We ran HISS on a (100)-oriented RhIr₃ surface in I4/mmm (3.8 Å film) (remark: doubtful: it includes the strain energy of another functional's geometry) and found that its surface formation energy is 3.32 J/m^2. We ran DFT (r2SCAN) on a Ge-for-As substitution (Ge_As) in CuAsSe in Pnma (1 in 8) and found that its average DOS within approximately ±0.4 eV of the Fermi level is 0.191 states/eV per atom. When a vanadium-for-Ni substitution in NiPt₂Fe in P4/mmm (1 in 8) is calculated with DFT (r2SCAN) (remark: doubtful), the length of lattice vector a is 3.852 Å, the c is 3.668 Å, the average nearest-neighbor distance at the 12-coordinate dopant site is 2.694 Å and the relative change in mean atomic volume is 0.584 %. We ran rVV10 on a Sb-for-Te substitution (Sb_Te) (site 2 of 4) in VMo₃Te₈ in Pmm2 (1 in 16) and found that its average DOS within approximately ±0.4 eV of the Fermi level is 0.564 states/eV per atom, its spin polarization around the Fermi energy is -7.29 %, its cell spin magnetic moment is 1.094 Bohr magnetons and its maximum site-projected spin moment is 0.588 Bohr magnetons. We ran SOGGA on the (11-20) surface of Al5As2Sb3 in R3m (8.4 Å film) (remark: doubtful: it includes the strain energy of another functional's geometry) and found that its surface formation energy is 0.63 J/m^2. We ran DFT (r2SCAN) on a (110)-oriented GaInLa₂ surface in P4/mmm (10.7 Å film) and found that its work function is 2.89 eV. We ran SevenNet-l3i5 (machine-learned potential) on a Ti-for-Bi substitution (Ti_Bi) in GeBi₂Te₄ in R3̄m (1 in 8) (remark: doubtful: it includes the strain energy of another functional's geometry) and found that its ΔE_sub is -0.81 eV. When InZnSr₄ in P4/mmm is calculated with r2SCAN+D3(BJ)-ATM+SOC, the average DOS within approximately ±0.4 eV of the Fermi level is 0.754 states/eV per atom. We ran HSE12s on a (111)-oriented Ag₂Pd₆B surface in Fm3̄m (13.9 Å film) and found that its average DOS within approximately ±0.2 eV of the Fermi level is 0.196 states/eV per atom. When W₄Nb₅ in I4/mmm is calculated with hybrid DFT (HSE06), the average DOS within approximately ±0.2 eV of the Fermi level is 0.680 states/eV per atom. When an Ag-for-Hf substitution (Ag_Hf) in PtHfSi in Pnma (1 in 8) is calculated with DFT (r2SCAN), the ΔE_sub is 3.26 eV. We ran MVS on a sheet of W2SeTe3 in Cm (2 layers) (remark: doubtful) and found that its electron affinity χ is 3.60 eV. We ran WC on a neutral Cd vacancy (V_Cd) (site 3 of 3) in Cd₅S₃Se₂ in C2 (30-atom cell) (remark: doubtful: the moment doesn't fit the electron count, so bands are partly filled on this k-mesh) and found that its cell spin magnetic moment is 1.276 Bohr magnetons and its maximum site-projected spin moment is 0.293 Bohr magnetons. We ran hybrid DFT (HSE06) on a vanadium-for-Cd substitution in hexagonal cadmium(II) selenide (1 in 18) and found that its cell spin magnetic moment is 3 Bohr magnetons and its maximum site-projected spin moment is 2.054 Bohr magnetons. When the (110) surface of CrMnCoSi in F-43m (7.9 Å film) is calculated with BEEF-vdW (remark: doubtful), the magnetic moment is 0.42 μB per atom. We ran DFT (r2SCAN) on a neutral Cu vacancy (V_Cu) (site 2 of 2) in Cu₆Pd₆Ca in C2/m (26-atom cell) and found that its average DOS within approximately ±0.4 eV of the Fermi level is 0.410 states/eV per atom.